{"formula": "bare W(110) surface", "case": "reaction [C6H5O3P]H* + MoCl5 → [C6H5O3P]MoCl4* + HCl at a full inhibitor layer of phenylphosphonic acid (bound by PhPO3H2 → PC6H6O3* + ½ H2; 2.0 per nm²), surface cell area 1.48 nm²", "xc": "r2SCAN+rVV10", "remark": "not checked against measurements", "apparent barrier (transition state vs. separated reactants) [eV]": -2.10, "energy change of reaction from isolated reactants to adsorbed products [eV]": -2.23, "reaction energy between isolated reactants and isolated products [eV]": -1.80}
{"formula": "clean TiN(100) surface", "case": "reaction [C6H6N]* + Mo(cht)(CO)3 → [C6H6N]Mo(cht)(CO)2* + CO (Mo(cht)(CO)3 = tricarbonyl(cycloheptatriene)molybdenum) at a full inhibitor layer of aniline (bound by aniline → C6H6N* + ½ H2; 4.5 per nm²), surface cell area 1.78 nm²", "xc": "rev-vdW-DF2//r2SCAN+rVV10", "remark": "not checked against measurements; from a constrained structure, not a true saddle", "apparent barrier (transition state vs. separated reactants) [eV]": 5.00, "activation barrier from the adsorbed state [eV]": 5.44}
{"formula": "a-HfO₂ (6.7 OH/nm²)", "case": "reaction O-H* + Hf(NMe2)4 → O-Hf(NMe2)3* + HNMe2 (Hf(NMe2)4 = tetrakis(dimethylamido)hafnium) at a full inhibitor layer of isopropanol (bound by iPrOH + OH* → C3H7O* + H2O; 5.0 per nm²), surface cell area 1.19 nm²", "xc": "r2SCAN+rVV10", "remark": "not checked against measurements; from a constrained structure, not a true saddle; one patch of a glass that a learned potential made", "apparent barrier (transition state vs. separated reactants) [eV]": 3.45, "activation barrier from the adsorbed state [eV]": 4.19, "transition-state energy difference between the inhibited and uninhibited surfaces (inhibited − uninhibited, each at its best site) [eV]": 5.50}